Calculated properties

Calculations on Ptᵢ in β-Si₃N₄ (BTE-RTA at 300 K, neutral defect density of 1e20 cm^-3) with HSE06 (partly with r²SCAN force constants) + T-matrix and Boltzmann transport (remark: the same calculation in r2SCAN missed its lab check; may not be converged in the phonon mesh; the change in the bonds probably reaches beyond the atoms calculated; this method makes the pure crystal's conductivity far too high) yield a cut-off frequency below which phonon modes account for 50% of the lattice heat conduction of 5.5 THz and a phonon MFP at 50% thermal conductivity accumulation of 120 nm.
Calculations on the reaction O-H* + CoCp(CO)2 → O-Co(CO)2* + CpH (first ligand exchange) on OH-terminated α-Al₂O₃(0001) with a bridging-OH coverage of 15.3 per nm² (slab model with a 1.37 nm² lateral cell) with ωB97M-V//r²SCAN+rVV10 (remark: not checked against measurements) yield a ΔE_ads before reaction (negative if bound) of -0.84 eV and a reaction energy from separated reactants to adsorbed products, before desorption of 1.81 eV.
Calculations on an O atom (neighbours Zn at 1.97 Å (which has 4 O), Zn at 2.01 Å (4 O), Zn at 2.01 Å (4 O), Zn at 2.10 Å (4 O); 2.02 Å from the defect) at an O vacancy (charge +2; the missing O was bonded to 4 Zn; nearest metals Zn at 1.9 Å, Zn at 2.0 Å, Zn at 2.1 Å, Zn at 2.9 Å and Zn at 3.3 Å) in amorphous In-Zn mixed oxide with a molar In-to-Zn ratio of 1:5 (broadening of 1 eV, energy axis shifted so the ZnO peak matches experiment) with r²SCAN with a full core hole (remark: such values missed their lab check; a learned potential made the glass) yield a rising-edge energy at 0.25 Mb in the O K-edge absorption spectrum of 531.96 eV, a centre of gravity of the oxygen K-edge X-ray absorption spectrum over 528–548 eV of 538.44 eV, an O K-edge XANES peak energy (peak 1 of 2) of 534.6 eV and a position of the 2nd of 2 oxygen K-edge absorption peaks of 547.2 eV.
With r²SCAN+rVV10, we obtain for the reaction InCl3(g) → InCl2* + Cl* (dissociative adsorption) at two bonded surface atoms (bare Ge and bare Ge) on otherwise H-covered Ge(110) (1.36 nm² cell) (remark: this method missed its lab check on barriers; a lower path may exist; no saddle was found; the barrier from the intact adsorbed state is unknown) an activation barrier from the start of the path of 0.00 eV.
With harmonic transition-state theory on optB88-vdW//rev-vdW-DF2, we obtain for CH₃CH₂CH₃* dissociation to CH₃CH₂CH₂* + H* at the (111) surface of platinum (remark: the same calculation in rev-vdW-DF2 missed its lab check on barriers) a log10(k_f/s⁻¹) at 200 °C of 5.2, a log10(k_f/s⁻¹) at 300 °C of 6.4, a log10(k_f/s⁻¹) at 400 °C of 7.3, a common logarithm of the rate constant of the back reaction in s⁻¹ per site, at 300 °C and unit coverages of 6.2 and a log10 γ at 300 °C, γ = reaction probability per gas-surface collision of -4.5.
With rev-vdW-DF2, we obtain for an ordered monolayer of the phosphonic acid C2H7O3P (R-PO(OH)2 → RPO3H* + ½ H2, R = ethyl) on pristine Al(111) (remark: this kind of calculation missed its lab check) a molecular areal density of lowest energy per molecule (candidates 3.63, 4.15 and 4.84) of 3.63 molecules/nm².
Calculations on solute Re atoms in hexagonal TiB₂ (No. 191) (element-rich limits at μ_i = μ_i(pure element) or where a vacancy formation energy reaches zero, other compounds neglected) with RPBE on r²SCAN geometries (remark: not checked against measurements; may not be converged with the cell's size; this route is in doubt) yield an activation energy for interstitial diffusion at equilibrium under Ti-rich conditions, referenced to the most stable site of 10.13 eV and an activation energy for interstitial diffusion at equilibrium under B-rich conditions, referenced to the most stable site of 13.24 eV.
Calculations on a surface Hf atom (bonded to 7 O, and to Cl of the adsorbate; 3.3 Å below the adsorbate-free surface's top heavy atom) beside intact adsorbed SiMe2Cl2 on amorphous HfO2 with 6.7 OH per nm² (coverage 0.84 per nm²) with r²SCAN on r²SCAN+rVV10 geometries (remark: one small patch, and a learned potential made the glass; at best metastable, as a reacted form is lower; a bond of the surface opens) yield a ground-state QTAIM charge of Hf of 2.64 e and a net Bader charge of the core-ionized hafnium atom, core-hole charge included of 2.77 e.
With DFT-PBEsol, we obtain for the band of the antisymmetric C-H stretch of CH3 bonded to Si (6 modes per cell) at the reacting site before the step O-SiMe3* + BCl3 → O-BCl2* + SiMe3Cl (earlier: SiMe3(NMe2) binds at O-H and loses NMe2 as HNMe2) on α-cristobalite SiO₂(101) surface with 4.9 single silanol groups per nm² (computational cell 1.6 nm² in area) (remark: not checked against measurements) an integrated IR absorption intensity per cell, polarised along the surface normal of 7.8 km/mol.
With DFT-r2SCAN, we obtain for a Zn atom (bonded to 5 O at 1.96 to 2.25 Å) in amorphous InGaZnO₄ quenched at 3 K/ps (quenched sample no. 6, free of defects) (remark: such values missed their lab check; a learned potential made the glass) a nuclear quadrupole coupling constant C_Q of ⁶⁷Zn of 11.3 MHz and a η_Q of 0.77.
With r²SCAN+rVV10//rev-vdW-DF2, we obtain for the reaction SiH₃Cl* → SiH₂Cl* + H* on Ni-terminated δ-Ni₂Si(100) (axes b < a < c) precovered with 2.9 PF₃ per nm² (slab area 1.05 × 10⁻¹⁴ cm² per cell) (remark: the same calculation in rev-vdW-DF2 missed its lab check on clean surfaces' barriers; the layer rearranges into a higher form than its reference, and a lower one may exist) a reverse activation barrier from the separately adsorbed products of 0.49 eV.
Calculations on the reaction SiH3* → SiH2* + H* (decomposition of an adsorbed fragment; the group's H moves to a surface Ga atom that is two bonds from its site, and its Si atom bonds to a surface Sb atom that is bonded to its site) at two bonded surface atoms (Ga-SiH3 and Sb-H) on otherwise bare GaSb(110) (slab model with a 1.58 nm² lateral cell) with rev-vdW-DF2//r²SCAN+rVV10 (remark: not checked against measurements) yield an energy change of the reaction of 0.76 eV and a reaction energy to the product, at the best site found of 0.70 eV.
With r²SCAN on HSE06 geometries, we obtain for a nearest-neighbor Ti_Al–Sc_Al pair in wurtzite AlN (No. 186) (charge -1, spin 1, about Cs symmetry, nucleus: Sc with 4 N at 2.05 to 2.09 Å, part of the defect, 2.85 Å from the atom with the most spin) (remark: not checked against measurements) a ⁴⁵Sc quadrupolar coupling constant C_Q of 8.21 MHz.
With r²SCAN with a full core hole, we obtain for an O atom (of a hydroxyl; neighbours Ga at 1.90 Å (which has 4 O), Ga at 1.93 Å (4 O); H at 1.000 Å; 1.0 Å from the defect) at interstitial H (charge +1; as a hydroxyl; nearest metals Ga at 2.4 Å, Zn at 2.5 Å, Ga at 2.5 Å, Ga at 2.6 Å and Zn at 3.3 Å) in amorphous Ga-Zn mixed oxide with a molar Ga-to-Zn ratio of 2:1 (broadening of 1 eV, energy axis shifted so the ZnO peak matches experiment) (remark: such values missed their lab check; a learned potential made the glass) a rising-edge energy at 0.25 Mb in the O K-edge absorption spectrum of 534.21 eV, a centre of gravity of the oxygen K-edge X-ray absorption spectrum over 528–548 eV of 539.77 eV, an O K-edge XANES peak energy (peak 1 of 2) of 535.8 eV and a position of the 2nd of 2 oxygen K-edge absorption peaks of 539.0 eV.
With a mean-field microkinetic model on optB88-vdW//rev-vdW-DF2 (worse than guessing on published processes), we obtain for the Co(acac)2/CH₃CH₂OH thermal ALD process for Co on Co(0001) (doses: 10 Pa for 2 s then 100 Pa for 10 s, with 5 s purges, acac: acetylacetonate) (remark: this model missed its lab check; the model has no sink for the precursor's carbon, so any that stays limits growth; saturation is unsure, as dense layers rebuild the surface; no growth of Co, with solid C favoured; that may be false, as this functional puts deposition too far uphill) a net Co loading per cycle at T = 100 °C of 0.00 atoms/nm², a net Co loading per cycle at T = 200 °C of 0.00 atoms/nm², a net Co loading per cycle at T = 300 °C of 0.00 atoms/nm² and a net Co loading per cycle at T = 400 °C of 0.00 atoms/nm².
With DFT-r2SCAN, we obtain for an In atom (bonded to 6 O; 2.81 Å from the defect) at interstitial H (charge +1; as a hydroxyl; nearest metals In at 2.8 Å, In at 2.9 Å, In at 2.9 Å, In at 3.0 Å and In at 3.0 Å) in amorphous In-Ga-Zn-O (In:Ga:Zn = 10:1:1) (remark: such values missed their lab check, which had only other elements; a learned potential made the glass; includes a lasting rearrangement of the glass) a C_Q (e²qQ/h) of ¹¹⁵In of -309 MHz and a η_Q of 0.78.
Calculations on ZnS in the cubic F-43m structure with 3.12% of the S atoms replaced by I (8.0×10²⁰ cm⁻³) (periodic dopants in charge state q = 0, undoped lattice parameters from r2SCAN, w/o SOC) with LAK on r²SCAN geometries (remark: the same calculation in HSE06 missed its lab check; the sampled k-points may miss some valleys) yield an increase in the optical gap ΔE_g,opt (undoped host, equal electron density in jellium) of 1.039 eV, a m*_opt (undoped host + jellium, same electron concentration) of 0.462 m₀ and an unscreened Drude plasma energy with the dopants replaced by jellium at the same free-electron density of 1.54 eV.
Calculations on an N vacancy decorated with 2 H atoms in the interfacial region of Si₂N₂O on Si(001) (at a depth of 0.2 Å in the Si from interface 1) with DFT-r2SCAN (remark: one site in one model; the defect moves or rebonds away from this site; the passivant doesn't stay bonded at the defect; not checked against measurements) yield a binding energy (positive if bound) relative to 2 separate atoms of interstitial H 4.5 Å into the amorphous Si2N2O (Fermi level at the VBM of Si) of -1.48 eV.
With binary-encounter-Bethe (BEB) theory on G0W0 levels//ωB97X-D3(BJ), we obtain for gaseous Si(NMe2)2(OiPr) (name: bis(dimethylamido)(isopropoxo)silicon) (remark: not checked against measurements) a ⟨σ_ion v⟩ for Maxwellian electrons at kT_e = 2 eV of 1.2e-15 m³/s, a ⟨σ_ion v⟩ for Maxwellian electrons at kT_e = 3 eV of 7.5e-15 m³/s, a ⟨σ_ion v⟩ for Maxwellian electrons at kT_e = 5 eV of 4.4e-14 m³/s and a ⟨σ_ion v⟩ for Maxwellian electrons at kT_e = 10 eV of 2.2e-13 m³/s.
With RPA@PBEsol//r²SCAN+rVV10, we obtain for the reaction HF(g) → HF(surface, split or whole) on 4H-SiC(000-1), with one H on each top C atom, after adsorbing 3.1 HF per nm² (0.98 nm² cell) (remark: r2SCAN+rVV10 missed its lab check on metals; a rebuilt layer, which a real surface needn't reach; on the hexagonally stacked one of this polytype's two terraces) a mean reaction energy between zero coverage and this coverage of -1.17 eV.
Calculations on the cleavage by aqueous H₃PO₄ of the Si-O bond of the Si(OH)₂-O unit in cyclic Si(OH)₂O(SiH₂O) (a model cluster for strained SiO₂) (3 extra explicit H2O, [etchant] = 1 M, associative pathway) with r²SCAN-D4/SMD//B3LYP-D4 (remark: this method missed its lab check) yield a relative Gibbs energy of the intermediate adduct (25 °C, separated reactants taken as zero) of -13.9 kJ mol⁻¹.
With optB88-vdW//rev-vdW-DF2, we obtain for the reaction Ni(iPr-amd)2* → Ni(CH3CH(CH3)NC(CH3)NC(CH3)CH3)(iPr-amd)* + H* on Al/Ni-terminated NiAl(110) precovered with 8.5 H per nm² (1.64 nm² cell, iPr-amd: N,N'-diisopropylacetamidinate) (remark: the same calculation in rev-vdW-DF2 missed its lab check on clean surfaces' barriers; the barrier may be far too high, as the path may not begin at the reactant's lowest pose; the surface itself rearranges; any barrier to entering the layer is left out) a TS energy vs. gas-phase reactant of -1.12 eV.
Calculations on a surface Zn atom (bonded to 3 O, and to N of the adsorbate; 1.3 Å below the adsorbate-free surface's top heavy atom) beside reacted trisilylamine (split into H8NSi3 (on O and Zn) and H (on Zn)) on hydroxylated wurtzite ZnO(0001), with 5.6 bridging OH per nm² (coverage 0.92 per nm²) with HSE06 ΔSCF on r²SCAN+rVV10 geometries (remark: its lab check passed, but had no case like this; the slab has an unscreened polarization field; the slab's own field lowers the top's lines by roughly 0.2 eV against the substrate's; other products may be lower) yield a binding energy offset of the zinc 2p3/2 photoemission peak from the substrate's own peak of 0.43 eV.
Calculations on InSb (F-43m) with Te on 6.25% of the Sb sites (9.0×10²⁰ cm⁻³) (periodic array of neutral dopants, at the undoped r2SCAN+rVV10 lattice, no spin-orbit coupling) with LAK on r²SCAN geometries (remark: not checked against measurements; the sampled k-points may miss some valleys) yield an E_F relative to the CB edge (undoped host, equal number of excess electrons, jellium countercharge) of 0.996 eV.
With r²SCAN+rVV10//rev-vdW-DF2, we obtain for the reaction CH3OH* + I* → CH3O* + HI* on Mo(110) precovered with 5.3 I per nm² (1.12 nm² cell) (remark: the same calculation in rev-vdW-DF2 missed its lab check on clean surfaces' barriers; the layer rearranges into a higher form than its reference, and a lower one may exist) a reaction barrier referenced to the separately adsorbed reactants of 1.56 eV, a reverse activation barrier from the separately adsorbed products of 0.81 eV and a transition-state energy relative to that on the clean surface, both referenced to the gas phase of 1.23 eV.
Calculations on Re at the Σ5 symmetric tilt grain boundary on the (210) plane with [001] tilt axis in fcc Cu (Cu-site substitution at the site of greatest compression, GB area per solute 0.86 nm²) with DFT-r2SCAN (remark: this method missed its lab check) yield a ΔE_seg (bulk Cu substitutional reference, negative = exothermic segregation) of -0.04 eV.
With rev-vdW-DF2//r²SCAN+rVV10, we obtain for the reaction N2H4(g) → NH2* + NH2* (dissociative adsorption; NH2 goes to the N atom and NH2 to the In atom) at two bonded surface atoms (bare In and bare N) on clean InN(10-10) (1.61 nm² cell) (remark: not checked against measurements) a ΔE_ads before reaction (negative if bound) of -1.74 eV and a product energy referenced to the separated reactants of -1.98 eV.
Calculations on an O atom (bonded to 3 Ga; 3.02 Å from the defect) at an O vacancy (charge +2; the missing O was bonded to 3 Ga; nearest metals Ga at 1.8 Å, Ga at 2.0 Å, Ga at 2.4 Å, Ga at 3.2 Å and Ga at 3.2 Å) in amorphous Ga-Zn mixed oxide with a molar Ga-to-Zn ratio of 5:1 with DFT-r2SCAN (remark: such values missed their lab check; a learned potential made the glass; the sign means little, as η is near 1) yield a C_Q(¹⁷O) of 4.71 MHz and a η_Q of 0.97.
With LAK on r²SCAN geometries, we obtain for an O atom (bonded to 4 Zn; 3.73 Å from the defect) at interstitial H (charge +1; as a hydroxyl; nearest metals Zn at 2.4 Å, Zn at 2.4 Å, Zn at 2.5 Å, Zn at 2.5 Å and In at 3.0 Å) in amorphous In-Zn mixed oxide with a molar In-to-Zn ratio of 1:3 (remark: such values missed their lab check; a learned potential made the glass; includes a lasting rearrangement of the glass; the sign means little, as η is near 1) a C_Q(¹⁷O) of -2.42 MHz.
With DFT-r2SCAN, we obtain for a nearest-neighbor Oᵢ–Si_Y pair in C-type Y₂O₃ (charge -1, C1 symmetry, local vibrational mode: the 5th highest of 5 found about its light atoms) (remark: may lie within the host's longitudinal optical band) a fraction of the mode's kinetic energy on one O atom 1.66 Å from the defect Si atom of 0.03.
With r²SCAN+rVV10, we obtain for (001)-oriented polar orthorhombic Hf₀.₅Zr₀.₅O₂ (space group Pca2_1) between short-circuited (110)-oriented molybdenum electrodes (t = 8 cation layers, cation-ordered, Mo (bcc) strained to lattice-match the film, abrupt monodomain model, P = 0 for cubic fluorite, upper interface with Sc on every outermost cation site and 1/2 V_O per site, P up (toward the upper interface)) (remark: the same calculation in HSE06 missed its lab check; the film became distorted at an interface) a φ_Bn at the interface where P points from the electrode into the film of 1.49 eV, an E_C − E_F at the interface that the polarisation points towards of 0.80 eV, a φ_Bp at the interface where P points from the electrode into the film of 3.10 eV and a hole Schottky barrier height with polarization pointing toward the interface of 3.79 eV.
With PBEsol on rescaled r²SCAN geometries, we obtain for S trapped at a vacancy of Zr in ZrN (Fm-3m) (S next to 1 N) (remark: not checked against measurements; the lowest interstitial has a host atom off its site, which may take a high barrier to reach; in the undisturbed crystal it would dissolve less, bind to vacancies much more strongly and perhaps move faster; the small cell strains the interstitial, raising its energy) an interstitial S–vacancy binding energy without zero-point correction (positive = attractive) of 2.48 eV and a S–vacancy binding energy (relative to interstitial S, positive for attraction, with r2SCAN ZPE correction) of 2.50 eV.